{"formula": "GaAl3P3As", "sg": "Pmm2, orthorhombic", "case": "Sn_Ga defect, sublattice concentration 1/4", "xc": "DFT (PBE)", "lattice constant a [Å]": 3.950, "lattice constant b [Å]": 3.960, "lattice constant c [Å]": 11.16, "mean distance from the doped site to its 4 nearest neighbours [Å]": 2.571, "change in volume per atom [%]": 1.446}
{"formula": "Co5Ge2Si3", "sg": "C2/m", "xc": "PET-OMat-S (machine-learned potential)", "formation energy [eV per atom]": -0.25}
{"formula": "9R-zinc monosulfide", "sg": "R3m, rhombohedral", "case": "(11-20)-oriented surface, film thickness 5.6 Å", "xc": "HSE06+D3(BJ)", "ionization potential [eV]": 6.82, "expt.": "ZnS (phase not stated): ionisation energy = 7.5 eV"}
{"formula": "Sn4Ge3C", "sg": "P-43m, cubic", "xc": "r2SCAN meta-GGA", "remark": "doubtful: it includes the strain energy of another functional's geometry", "energy of mixing from SnGe and SnC in the F-43m structure [meV/atom]": 158.5}